Calculated properties

We ran DFT-HSE06 on the (10-11) face of trigonal Li$_{2}$CeP$_{2}$ (P-3m1, trigonal) (terminated by Li over P, from the bulk band edges) and found that its E$_{vac}$ − E$_{CBM}$ is 3.15 eV.
We ran DFT-HSE06 on the (001) face of larnite (dicalcium silicate) (terminated by CaO over O, from the bulk band edges) and found that its E$_{vac}$ − E$_{CBM}$ is -0.88 eV.
When the (001) surface of CaSn2O4 (Imma) (ending in Sn2O4 over Sn, from the bulk band edges) is calculated with DFT-r2SCAN, the E$_{vac}$ − E$_{CBM}$ is 3.28 eV.
When the (100) surface of Ba2MgTeO6 (Fm-3m) (ending in O over 2 Ba, from the bulk band edges) is calculated with DFT-HSE06, the E$_{vac}$ − E$_{CBM}$ is 0.95 eV.
When the (110) face of orthorhombic BaVOF$_{4}$ (Fdd2, orthorhombic) (terminated by OF over F, from the bulk band edges) is calculated with DFT-HSE06, the E$_{vac}$ − E$_{CBM}$ is 3.31 eV.
When the (110) face of orthorhombic Gd$_{4}$GeO$_{8}$ (Pnma, orthorhombic) (terminated by Gd over O, O, O, 2 O, Gd, GdO, Ge, GdO, O, O, GdO, Ge, GdO, Gd, 2 O, O, O, O, Gd, Gd, O, O, O, 2 O and Gd, from the bulk band edges) is calculated with DFT-HSE06, the E$_{vac}$ − E$_{CBM}$ is 0.16 eV.
When the (0001) surface of BaSr2MgSi2O8 (P-3m1) (ending in half a plane of BaO2 over Si, from the bulk band edges) is calculated with DFT-HSE06, the E$_{vac}$ − E$_{CBM}$ is -0.01 eV.
When the (110) face of orthorhombic Ba$_{5}$Ir$_{2}$O$_{10}$ (C222$_{1}$, orthorhombic) (terminated by half a layer of Ba$_{4}$O$_{2}$ over O, from the bulk band edges) is calculated with DFT-HSE06, the E$_{vac}$ − E$_{CBM}$ is 2.26 eV.
We ran DFT-HSE06 on the (001) face of triclinic ordered GeSe$_{0.75}$S$_{0.25}$ (P-1, triclinic) (terminated by Ge over Ge and 2 Se, from the bulk band edges) and found that its E$_{vac}$ − E$_{CBM}$ is 3.56 eV.
When the (010) face of orthorhombic bismuth vanadate (terminated by 2 O over Bi, from the bulk band edges) is calculated with DFT-HSE06, the E$_{vac}$ − E$_{CBM}$ is 4.45 eV.
We ran DFT-r2SCAN on the (111) surface of MnSc2S4 (Fd-3m) (ending in half a plane of Sc over Mn and 3 S, from the bulk band edges) and found that its E$_{vac}$ − E$_{CBM}$ is 3.59 eV.
We ran DFT-r2SCAN on the (010) face of orthorhombic CsTaB$_{2}$O$_{6}$ (Pmn2$_{1}$, orthorhombic) (terminated by O over Cs and Ta, from the bulk band edges) and found that its E$_{vac}$ − E$_{CBM}$ is 1.91 eV.
When the (001) face of zeta-niobium pentoxide (terminated by O over O, from the bulk band edges) is calculated with DFT-HSE06, the E$_{vac}$ − E$_{CBM}$ is 4.85 eV. Experimentally, Nb2O5 (phase not stated) has an electron affinity of 4.33 eV.
When the (101) face of tetragonal Ca$_{11}$Si$_{4}$O$_{18}$S (I4/mmm, tetragonal) (terminated by CaS over Ca, from the bulk band edges) is calculated with DFT-HSE06, the E$_{vac}$ − E$_{CBM}$ is 0.27 eV.
We ran DFT-HSE06 on the (001) surface of Ba2GeO4 (P21/c) (ending in Ba over O, from the bulk band edges) and found that its E$_{vac}$ − E$_{CBM}$ is -0.67 eV.
When the (112) face of tetragonal ordered Hg$_{0.5}$Zn$_{0.5}$Te (P-4m2, tetragonal) (terminated by Te over HgZn, from the bulk band edges) is calculated with DFT-HSE06, the E$_{vac}$ − E$_{CBM}$ is 4.35 eV.
When the (010) face of orthorhombic LaP$_{3}$O$_{9}$ (lanthanum metaphosphate) (C222$_{1}$, orthorhombic) (terminated by 2 O over 2 P, from the bulk band edges) is calculated with DFT-r2SCAN, the E$_{vac}$ − E$_{CBM}$ is 4.76 eV.
When the (001) surface of Er(SeO3)Cl (Pnma) (ending in OCl over Se, from the bulk band edges) is calculated with DFT-r2SCAN (remark: 4f levels left out), the E$_{vac}$ − E$_{CBM}$ is 2.90 eV.
When the (0001) face of rhombohedral BaNb$_{2}$O$_{3}$(PO$_{4}$)$_{2}$ (R-3c, rhombohedral) (terminated by half a layer of Ba over O, from the bulk band edges) is calculated with DFT-r2SCAN, the E$_{vac}$ − E$_{CBM}$ is 2.28 eV.
We ran DFT-HSE06 on the (001) surface of CaZnF4 (I41/a) (ending in 2 F over CaZn, from the bulk band edges) and found that its E$_{vac}$ − E$_{CBM}$ is 2.50 eV.
When the (010) face of triclinic BaZnP$_{2}$O$_{7}$ (barium zinc pyrophosphate) (P-1, triclinic) (terminated by ZnO$_{2}$ over O, from the bulk band edges) is calculated with DFT-r2SCAN, the E$_{vac}$ − E$_{CBM}$ is 1.99 eV.
When the (10-1) face of monoclinic Sr$_{2}$SnSbAs (P2$_{1}$/m, monoclinic) (terminated by As over Sr, from the bulk band edges) is calculated with DFT-HSE06, the E$_{vac}$ − E$_{CBM}$ is 3.01 eV.
When the (10-11) face of rhombohedral NaNbN$_{2}$ (R-3m, rhombohedral) (terminated by half a layer of Na over N, from the bulk band edges) is calculated with DFT-HSE06, the E$_{vac}$ − E$_{CBM}$ is 2.12 eV.
When the (201) face of cubic SnWO$_{4}$ (tin tungstate) (P2$_{1}$3, cubic) (terminated by O over O, Sn (out of SnO), O (out of SnO) and SnW, from the bulk band edges) is calculated with DFT-HSE06, the E$_{vac}$ − E$_{CBM}$ is 2.50 eV.
We ran r²SCAN+rVV10 on the (11-1) face of triclinic C$_{6}$H$_{8}$Ag$_{2}$N$_{4}$O$_{6}$S (P-1, triclinic) (terminated by H (out of AgCHO) over HO (out of HO$_{2}$), half a layer of H, CNO, half a layer of H, O (out of HO$_{2}$), AgH, CH$_{2}$N$_{2}$SO, C, AgCO (out of AgCHO) and H, from the bulk band edges) and found that its E$_{vac}$ − E$_{CBM}$ is 4.20 eV.
When the (001) face of monoclinic SbAs$_{3}$Te$_{6}$ (P2$_{1}$/m, monoclinic) (terminated by Te over As, from the bulk band edges) is calculated with DFT-HSE06, the E$_{vac}$ − E$_{CBM}$ is 4.27 eV.
We ran DFT-r2SCAN on the (010) face of triclinic RbY(SeO$_{3}$)Cl$_{2}$ (P-1, triclinic) (terminated by O over Cl, from the bulk band edges) and found that its E$_{vac}$ − E$_{CBM}$ is 2.25 eV.
We ran DFT-r2SCAN on the (110) face of tetragonal BaHo$_{2}$PdO$_{5}$ (P4/mbm, tetragonal) (terminated by half a layer of Ba$_{2}$O$_{2}$ over Ho, from the bulk band edges) (remark: 4f levels left out) and found that its E$_{vac}$ − E$_{CBM}$ is 0.82 eV.
When the (010) face of orthorhombic perovskite strontium hafnate (Pnma, orthorhombic) (terminated by O over Hf, from the bulk band edges) is calculated with DFT-r2SCAN, the E$_{vac}$ − E$_{CBM}$ is 1.29 eV.
When the (110) surface of AgAlTeSe (I212121) (ending in Se over AgAl, from the bulk band edges) is calculated with r²SCAN+rVV10, the E$_{vac}$ − E$_{CBM}$ is 4.18 eV.
When the (101) surface of Ca3AlSb3 (Pnma) (ending in half a plane of Ca2Sb2 over Ca, from the bulk band edges) is calculated with DFT-HSE06, the E$_{vac}$ − E$_{CBM}$ is 2.55 eV.
We ran DFT-HSE06 on the (10-17) face of rhombohedral ordered Sr$_{0.5}$Ca$_{0.5}$Te (R-3m, rhombohedral) (terminated by half a layer of Sr over Te, from the bulk band edges) and found that its E$_{vac}$ − E$_{CBM}$ is 2.17 eV.